| Crystal | System | Method | Remark | IR intensity per cell with the field normal to the surface [km/mol] |
|---|---|---|---|---|
| α-cristobalite SiO2(101) with a single-silanol density of 4.9 nm⁻² | band of the Si-O stretch of OH bonded to In and Si (one mode per cell) at the reacting site after the step O-SiMe3* + InMe3 → O-InMe2* + SiMe4 (earlier: SiMe3(NMe2) binds at O-H and loses NMe2 as HNMe2), 1.6 nm² cell | rev-vdW-DF2 | not checked against measurements; the product may have lower forms | 58 |